Computed values

1. Ag1 Cu1 Ti4 (P4/mmm, #123), keeping the Ti4AuAg lattice: r²SCAN lowest zone-center optical phonon frequency (negative if imaginary) 84.48 cm-1
2. Pt5Ag3 (Cmmm): EAM (force field) lowest zone-center optical phonon frequency (negative if imaginary) 69.33 cm-1
3. LiCu3 (Pm-3m), +1.2% shear strain between [110] and [001]: GGA-PBEsol lowest zone-center optical phonon frequency (negative if imaginary) 173.0 cm-1
4. O1 S8 W3 (Cmmm, #65), pressurized to 6 GPa: r²SCAN lowest zone-center optical phonon frequency (negative if imaginary) -456.4 cm-1